First-principles data

crystal; symmetry; case; method; remark; ε(0); lab value
wurtzite magnesium monosulfide; -; started as wurtzite; DFT (r2SCAN); -; 6.3; MgS (rock salt, Fm-3m): static permittivity 11
Li2CdGeS3Se; Cm; -; DFT (PBEsol); -; 8.5; -
CsPCl6; F-43m; -; DFT (PBEsol); -; 4.1; -
SiGeO₄; Cmmm, no. 65; -; DFT (PBEsol); -; 12.2; -
Cs₂N₃I; P4/mbm, no. 127; -; DFT (PBEsol); -; 6.7; -
Sr₆SnO₈; Fm3̄m, no. 225; -; DFT (PBEsol); -; 13.2; -
KBiSTe; R3m, no. 160; -; DFT (PBEsol); -; 31.5; -
Ba₂AgLiTe₂F₂; P4̄m2, no. 115; -; DFT (PBEsol); -; 12.4; -
GaF3; R-3c; -; DFT (PBEsol); -; 6.5; -
sodium monouranate; Pbam, no. 55; +4.5% shear strain between [010] and [100]; DFT (PBEsol); -; 10.8; -
36H-SiC; P3m1; +1% biaxial strain in the (0001) plane, other dimensions held; DFT (PBEsol); -; 10.7; unstrained SiC (phase not stated): static permittivity 9.72 (single crystal, infrared Lorentz oscillator parameter)
NaBeAs; P63/mmc; -2% biaxial strain in the (10-10) plane; DFT (r2SCAN); -; 10.6; -
PbLiSeF; P4/nmm, no. 129; -; DFT (PBEsol); -; 51.1; -
CdHgZn₂S₄; Pm, no. 6; -; DFT (PBEsol); doubtful; 11.9; -
Na₂MgTiS₄; I4̄2m, no. 121; -; DFT (PBEsol); -; 13.0; -
NaNCO; R3m, no. 160; at 8 GPa; DFT (PBEsol); -; 3.6; -